[PW6B95-D3(BJ)//ωB97X-D3(BJ)] gas-phase formation of TiBr3Cl and BBrCl2 from TiBr4 and BCl3 via ligand exchange (remark: not checked against measurements): reaction enthalpy at 298 K = 13.4 kJ/mol
[r2SCAN-D4//PBE0-D3(BJ)] gas-phase reaction Li(acac) + H2O → Li(OH) + Hacac, acac: acetylacetonato (remark: not checked against measurements): reaction enthalpy at 298 K = 144.2 kJ/mol
[PBE0-D3(BJ)] the gas-phase reaction Al(CH3CH(CH2)CH3)2(EtCp) → Al(CH3CH(CH2)CH3)(EtCp)(CH3) + CH3CHCH2 (remark: not checked against measurements): reaction enthalpy at 298 K = 91.1 kJ/mol, reaction entropy at 298 K and 1 bar = 194 J/(mol K)
[ωB97M-V//PBE0-D3(BJ)] gas-phase reaction CH3CHCO → CH2CHCO + H (remark: not checked against measurements): reaction enthalpy at 298 K = 374.0 kJ/mol
[PBE0-D3(BJ)] gas-phase reaction Ta(iBu)Cl4 → TaHCl4 + Me2C=CH2 (remark: not checked against measurements): reaction enthalpy at 298 K = 110.6 kJ/mol, reaction entropy at 298 K and 1 bar = 170 J/(mol K)
[PBE0-D3(BJ)] the gas-phase reaction B(NHMe)3 → BH(NHMe)2 + HN=CH2 (remark: not checked against measurements): reaction enthalpy at 298 K = 188.3 kJ/mol, reaction entropy at 298 K and 1 bar = 168 J/(mol K)
[PBE0-D3(BJ)] the gas-phase reaction TiCl3(NEtMe) → TiCl3(NHMe) + C2H4 (remark: not checked against measurements): reaction enthalpy at 298 K = 105.4 kJ/mol, reaction entropy at 298 K and 1 bar = 166 J/(mol K)
[ωB97M(2)//PBE0-D3(BJ)] gas-phase reaction Ge(vinyl)4 → GeH(vinyl)3 + C2H2 (remark: not checked against measurements): reaction enthalpy at 298 K = 164.1 kJ/mol
[r2SCAN-D4//ωB97X-D3(BJ)] gas-phase reaction WF6 + B(OH)(OSiH3)2 → W(OB(OSiH3)2)F5 + HF, second reactant: a molecular model of boron's hydroxyl; surface modeled: silica (remark: not checked against measurements): reaction enthalpy at 298 K = 17.4 kJ/mol
[ωB97M(2)//PBE0-D3(BJ)] gas-phase reaction Al(iPr-amd)Cl2 → AlHCl2 + CH3CH(CH3)NC(CH3)NC(CH3)CH3, iPr-amd: N,N'-diisopropylacetamidinate (remark: not checked against measurements): reaction enthalpy at 298 K = 311.4 kJ/mol
[ωB97M-V//PBE0-D3(BJ)] the gas-phase reaction CH3C(O)NCH2 → CH2NCO + CH3: reaction enthalpy at 298 K = 294.2 kJ/mol
[ωB97M-V//ωB97X-D3(BJ)] gas-phase formation of MoO(C2H5)Cl3 and Zn(C2H5)Cl from MoOCl4 and Zn(C2H5)2 via ligand exchange (remark: not checked against measurements): reaction enthalpy at 298 K = -101.6 kJ/mol, Gibbs energy of reaction at 100 °C and 1 bar = -101.2 kJ/mol, Gibbs energy of reaction at 200 °C and 1 bar = -101.4 kJ/mol, Gibbs energy of reaction at 300 °C and 1 bar = -101.6 kJ/mol, Gibbs energy of reaction at 400 °C and 1 bar = -101.8 kJ/mol
[CCSD(T)//PBE0-D3(BJ)] gas-phase reaction TiH4 + H2O → TiH3(OH) + H2 (remark: not checked against measurements): reaction enthalpy at 298 K = -203.9 kJ/mol
[PW6B95-D3(BJ)//ωB97X-D3(BJ)] oxidative addition reaction [Ru(tmm)(CO)2] + SiH2Cl2 → [RuH(SiHCl2)(tmm)(CO)2] in the gas phase, tmm: trimethylenemethane (remark: the same calculation in ωB97M-V missed its lab check on transition metals' reaction enthalpies; a species has a lower, rearranged form; the bond is only partly broken in the product): reaction enthalpy at 298 K = -120.5 kJ/mol
[ωB97M(2)//PBE0-D3(BJ)] the gas-phase reaction Y(NEt2)3 → YH(NEt2)2 + EtN=CHMe (remark: not checked against measurements): reaction enthalpy at 298 K = 183.8 kJ/mol
[ωB97M-V//PBE0-D3(BJ) in PySCF] gas-phase reaction P(vinyl)3 → PH(vinyl)2 + C2H2 (remark: not checked against measurements): reaction enthalpy at 298 K = 166.0 kJ/mol